crystal & space group & case & theory & remark & result \\
\hline
AuMg3 & P63/mmc & r2SCAN lattice parameters and atomic positions & PBEsol + Boltzmann transport with a constant mean free path & the same calculation in r2SCAN missed its lab check & effective carrier density derived from the magnitude of the averaged Hall coefficient at 295 K 2.67 ×10²² cm⁻³; Hall mobility per nanometre of carrier mean free path (T = 295 K) 1.63 cm² V⁻¹ s⁻¹ \\
ninth intermediate in the aqueous cleavage of the Si-N bond of Si(NH2)3-NHSi(OH)3 (a cluster model of silicon nitride) by water (helped by H3PO4) & - & 3 further explicit waters, etchant at 1 mol/L, associative path; at this point: adduct & B3LYP-D4/C-PCM & - & Si-N bond distance (bond to the leaving group) 2.022 Å; d(Si–O) of the new bond 1.679 Å; ∠(new ligand–central atom–leaving group) 91 degrees \\
amorphous SiO2 with 4.1 OH per 100 Å² of surface & - & reaction O-[C2H6ClSi]* + Hf(NMe2)4 → O-Hf(NMe2)3* + [C2H6ClSi]NMe2 (Hf(NMe2)4 = tetrakis(dimethylamido)hafnium) at a full inhibitor layer of dichlorodimethylsilane (bound by SiMe2Cl2 + H* → SiC2H6Cl* + HCl; 2.8 per nm²), 1.45 nm² periodic slab model & HSE06-D3(BJ)//r2SCAN+rVV10 & not checked against measurements; one patch of a glass that a learned potential made; the slab has a lower form & reaction energy from the separated reactants to the adsorbed products 0.59 eV; reaction energy from the separated reactants to the separated products -0.57 eV \\
diamond cubic Si & - & aluminum–gallium complex (AlSi–GaSi), charge -1, spin 1/2, about C3v symmetry, nucleus: Ga with 3 Si at 2.37 Å and 1 Al at 2.60 Å, part of the defect and with the most spin & DD-PBE0 on HSE06 geometries & the isotropic part lacks core polarization & isotropic hyperfine parameter a(⁶⁹Ga) 3.50 MHz; Ga-69 dipolar hyperfine constant A_dip (A∥ = A_iso + 2A_dip) 79.7 MHz \\
gaseous NbF2 & - & name: niobium difluoride & binary-encounter-Bethe (BEB) theory on Hartree-Fock orbitals with an ωB97M-V threshold & not checked against measurements; Hartree-Fock's electronic state may differ from DFT's & total electron-impact ionization cross section Q_ion(70 eV) 6.17 Å²; total electron-impact ionization cross section Q_ion(100 eV) 6.33 Å²; total electron-impact ionization cross section Q_ion(200 eV) 5.50 Å²; total electron-impact ionization cross section Q_ion(500 eV) 3.51 Å²; total electron-impact ionization cross section Q_ion(1000 eV) 2.20 Å² \\
single gas-phase pair of neutral Be and Xe atoms & - & lowest-energy state found, ratio of the interatomic potential to the unscreened nuclear repulsion & scalar-relativistic r2SCAN & not checked against measurements & screening function Φ(R = 1.5 Å) 0.00528; screening function Φ(R = 1.6 Å) 0.00408; screening function Φ(R = 1.8 Å) 0.00252; screening function Φ(R = 2 Å) 0.00164; screening function Φ(R = 2.2 Å) 0.00111; screening function Φ(R = 2.4 Å) 0.000752 \\
Heusler AlHfNi2 & - & (110) single crystal, in-plane transport perpendicular to [1-10], fully diffuse surface scattering (p = 0) & r2SCAN + a Boltzmann size-effect model & not checked against measurements; its bulk resistivity comes from a calculation that missed its lab check & thin-film resistivity at 295 K and 5 nm thickness 43.8 uOhm cm; thin-film resistivity at 295 K and 10 nm thickness 41.1 uOhm cm; thin-film resistivity at 295 K and 20 nm thickness 39.8 uOhm cm \\
amorphous InGaZnO4 & - & O atom (neighbours Ga at 2.07 Å (which has 5 O), In at 2.09 Å (5 O), In at 2.13 Å (6 O), Zn at 2.27 Å (5 O)), defect-free, quenched sample 7, rearranged to a lower form, 1 eV broadening, energy scale calibrated to ZnO's measured peak & r2SCAN with a full core hole & such values missed their lab check; a learned potential made the glass & O K-edge XANES onset energy at σ = 0.25 Mb 531.25 eV; O K-edge XAS centroid (528–548 eV) 538.30 eV; O K-edge XAS peak position (1st of 2 peaks) 533.0 eV; E_peak (O K-edge XAS, 2nd of 2 peaks) 538.9 eV \\
amorphous In-Ga-Zn-O (In:Ga:Zn = 10:1:1) & - & O atom (neighbours In at 2.13 Å (which has 5 O), In at 2.14 Å (5 O), In at 2.16 Å (5 O), In at 2.22 Å (6 O)), no defects, quench no. 3, restructured to lower energy, spectral broadening 1 eV, energy calibration based on the experimental peak position of ZnO & LAK with a full core hole on r2SCAN geometries & such values missed their lab check; a learned potential made the glass & O K-edge XANES onset energy at σ = 0.25 Mb 531.47 eV; O K-edge XAS centroid (528–548 eV) 538.70 eV; O K-edge XAS peak position (1st of 4 peaks) 533.3 eV; E_peak (O K-edge XAS, 2nd of 4 peaks) 536.0 eV; O K-edge absorption peak energy (3rd of 4 peaks) 540.2 eV; location of the 4th of 4 maxima in the O K-edge absorption cross-section 545.8 eV \\
YNi2Ge2 & I4/mmm & r2SCAN structure & LAK + Boltzmann transport with a constant mean free path & the same calculation in r2SCAN missed its lab check & effective carrier density derived from the magnitude of the averaged Hall coefficient at 295 K 18.9 ×10²² cm⁻³; Hall mobility per nanometre of carrier mean free path (T = 295 K) 0.296 cm² V⁻¹ s⁻¹ \\
polar orthorhombic (Pca21) Hf0.5Zr0.5O2 with Ti on 6.25% of the cation sites & - & stress-free, one quasi-random Hf15Zr15Ti2O64 cell, uniform polarization reversal with the polar and spacer layers swapping roles & HSE06 on r2SCAN+rVV10 geometries & another path to the same state is lower & calculated band-gap energy (at the transition state) 5.13 eV \\
monoclinic ZrO2 & P21/c & chlorine–vacancy complex (ClO–VO), charge -2, spin 1/2, on the O site with 4 Zr at a mean 2.21 Å and the O site with 3 Zr at a mean 2.09 Å, about C1 symmetry, nucleus: Zr with 6 O at 2.10 to 2.30 Å, with the most spin & DD-PBE0 on HSE06 geometries & hardly checked against measurements for such a metal; much of the isotropic part may be the PAW potential's error; the isotropic part is numerically unsure by about 3 MHz; the orbital term is left out, and may be large; the isotropic part lacks core polarization & ⁹¹Zr isotropic hyperfine coupling constant 31.8 MHz \\
gas-phase reaction TeMe(OMe) → TeMe + OMe & - & - & PBE0-D3(BJ) & - & interatomic distance from tellurium to the oxygen atom of the leaving ligand in the reactant 1.962 Å; summed Wiberg-Mayer bond order to the departing ligand 0.81; relaxed force constant of the bond that breaks 312 N/m; atoms-in-molecules (AIM) charge on the leaving ligand in the reactant -0.57 e; electronic dissociation energy to frozen fragments 238 kJ mol⁻¹ \\
zinc-blende GaAs & F-43m & P on Ga's site, charge +1, 1 unpaired electron, no free-carrier scattering, 1e20 defects/cm³ & r2SCAN + T-matrix and Boltzmann transport & this method missed its lab check on dopants that give free carriers; the defect's scattering is probably a little low; leaves out scattering by the defect's spin or reorientation & κ_lat at 300 K with the defect modeled as a pure force-constant perturbation 18.2 W m⁻¹ K⁻¹ \\
gas-phase dissociation InHEt2⁻ → InEt2 + H⁻ & - & - & ωB97M-V//ωB97X-D3(BJ) & not checked against measurements & dissociation energy at 0 K 2.61 eV \\
the reaction Ru(C2H5)Cp(CO)2* → Ru(CH3CH)Cp(CO)2* + H* on Ru(0001) precovered with 3.8 NH per nm² & - & 1.59 nm² cell & harmonic transition-state theory on rev-vdW-DF2 & this method missed its lab check on clean surfaces' barriers; may be too fast, as any rise to the separated fragments isn't counted & log10 of the forward rate coefficient in s⁻¹ at 200 °C 8.2; log10 of the forward rate coefficient in s⁻¹ at 300 °C 9.1; log10 of the forward rate coefficient in s⁻¹ at 400 °C 9.8; common logarithm of the reaction probability per surface collision from the gas phase at 300 °C, layer blocking not included 0.0 \\
film of SiO2 on (001) Si0.75Ge0.25 fully strained to Si & - & Ge atom (bonded to 3 Si at 2.38 to 2.39 Å and 1 Ge at 2.42 Å; 3.7 Å from the defect's centre; 4.8 Å into the Si0.75Ge0.25 from the interface) at a Si vacancy (charge -1; spin moment 1 μB; 4.8 Å into the Si0.75Ge0.25 from the interface) in a stack & PBEsol ΔSCF on HSE06 geometries & atoms' shifts narrowly missed their lab check; one small model of the interface; the alloy is an ordered stand-in; the mean of any spin-split line & ΔBE (Ge 2p, same atom, with defect minus without) -0.46 eV \\
gas-phase reaction Sb(NEt2)3 + NH3 → Sb(NH2)(NEt2)2 + HNEt2 & - & - & ωB97M-V//PBE0-D3(BJ) & not checked against measurements & reaction enthalpy at 298 K 1.9 kJ mol⁻¹; ΔG (298 K, 1 bar) -10 kJ mol⁻¹; ΔG (500 K, 1 bar) -21 kJ mol⁻¹; ΔG (700 K, 1 bar) -32 kJ mol⁻¹ \\
gaseous InMe(PH3) & - & name: methyl(phosphine)indium & PBE0-D3(BJ)//ωB97X-D3(BJ) & not checked against measurements; more diffuse functions might bind the anion more & adiabatic electron affinity (EA_a) 0.15 eV; anion VDE 0.19 eV \\
gas-phase reaction CaH2 → CaH + H & - & - & PBE0-D3(BJ) & not checked against measurements & BDE at 298 K 237.8 kJ mol⁻¹; entropy change of the reaction at 298 K and 1 bar 95 J/(mol K) \\
β-Si3N4(0001) with 6.0 NH2/nm² and 6.0 NH/nm² & - & band of the scissor of NH2 bonded to Si (one mode per cell) at the reacting site after the step N-MoCl4* + NH3 → N-MoCl3(NH2)* + HCl (earlier: MoCl5 binds at N-H and loses Cl as HCl; one surface proton had also moved), slab model with a cell area of 1.5 nm² & rev-vdW-DF2 & not checked against measurements; the product may have lower forms & infrared band strength per cell for out-of-plane polarisation 20 km/mol \\
otherwise uncovered (10-10) surface of AlN & - & reaction In(CH3)3(g) + NH2* → NH(In(CH3)2)* + CH4(g) (exchange with a surface group; the two bonds swap partners) at a surface Al atom, H on an adjacent N, 1.23 nm² surface cell & RPBE//r2SCAN+rVV10 & not checked against measurements; other bonds change too; the reference surface relaxed to a lower form; the surface rearranged as it relaxed & reverse reaction barrier relative to the adsorbed product state 1.48 eV \\
amorphous In-Ga oxide (In:Ga = 3:1) & - & O atom (bonded to 2 In and 1 Ga; 2.56 Å from the defect) at an O vacancy holding one H (charge +1; as H on metal; the missing O was bonded to 2 In and 2 Ga; nearest metals Ga at 2.0 Å, In at 2.1 Å, Ga at 2.3 Å, In at 2.7 Å and Ga at 3.3 Å) & r2SCAN & such values missed their lab check; a learned potential made the glass & ¹⁷O NMR quadrupolar coupling parameter C_Q 5.34 MHz; quadrupolar asymmetry 0.10 \\
CH3CCH/γ-TiAl(110) (Al-terminated) & - & - & detailed balance with unit sticking on RPBE//rev-vdW-DF2 & the same calculation in rev-vdW-DF2 missed its lab check on binding energies & log10(k_des/s⁻¹) at 200 °C 1.9; log10(k_des/s⁻¹) at 300 °C 4.6; log10(k_des/s⁻¹) at 400 °C 6.5 \\